[r²SCAN+D3(BJ)-ATM] ordered W0.5Mo0.5S0.5Se1.5 (P2_1/m) (remark: doubtful): me* = 0.85 mₑ
[DFT (r2SCAN)] Tl2Cu2SnSe4 (Fmm2): me* = 0.27 mₑ
[DFT (PBEsol)] ordered Nb2Co2GaSb0.5As0.5 (I-4) (remark: doubtful): me* = 0.29 mₑ
[optB88-vdW] Bi3SbGa2Te9 (Cm) (remark: doubtful: the gap is so narrow that the bands may be inverted): me* = 0.18 mₑ
[r²SCAN+rVV10] Li4SrBi2 (R-3m): me* = 0.34 mₑ
[rMS-RPBEl] Ga4BP5 (R3m): me* = 0.26 mₑ
[TM] ZrTeSe4 (C2/m): me* = 0.17 mₑ
[DFT (r2SCAN)] K4InBr5 (I4/m): me* = 0.52 mₑ